According to HSE06 at r²SCAN's lattice, Ge on Si's site next to interstitial H in β-Si3N4 [P63/m] (charge +1, C1 symmetry) has a hydrogen–nitrogen bond distance in the defect center of 1.069 Å and a H···A distance (A = nearest acceptor faced by the defect H, here N) of 1.627 Å.
At the PBEsol at r²SCAN's lattice level, a Mn_Ga-H_i pair in hexagonal gallium nitride (Cs-symmetric defect, net charge +1) shows a hydrogen–nitrogen bond distance in the defect center of 1.034 Å and a H···A distance (A = nearest acceptor faced by the defect H, here N) of 2.525 Å.
According to PBEsol at r²SCAN's lattice, a N_O-H_i pair in rock-salt magnesium oxide (trigonal C_3v center, charge q = 0) has a hydrogen–nitrogen bond distance in the defect center of 1.026 Å and a H···A distance (A = nearest acceptor faced by the defect H, here O) of 2.207 Å.
According to RPBE at r²SCAN's lattice, a V_Al-H_i pair in 2H-aluminum nitride (Cs-symmetric defect, net charge -2) has a hydrogen–nitrogen bond distance in the defect center of 1.040 Å and a H···A distance (A = nearest acceptor faced by the defect H, here N) of 2.475 Å.